DFT results

| compound | symmetry | case | functional | result |
|---|---|---|---|---|
| ReSnTe4 | P3m1, no. 156 | - | LAK | density of states within about 0.2 eV of the Fermi level 0.775 states/eV per atom |
| TiZn3 | Pm-3m, no. 221 | on the lattice of VZn3 | PBE+D2 | density of states within about 0.2 eV of the Fermi level 0.721 states/eV per atom; mean Fermi velocity 3.765 10⁵ m/s |
| CoCu | P-6m2, no. 187 | - | GGA-PBEsol | longitudinal speed of sound in a polycrystal 5.566 km/s; transverse speed of sound in a polycrystal 2.788 km/s; elastic Debye temperature 419.9 K |
| rock-salt ThC | - | - | r²SCAN | density of states within about 0.2 eV of the Fermi level 0.394 states/eV per atom; mean Fermi velocity 4.326 10⁵ m/s; shear modulus (Hill average) 77.36 GPa; Young's modulus (Hill average) 195.6 GPa; elastic constant C11 227.1 GPa; elastic constant C12 93.75 GPa |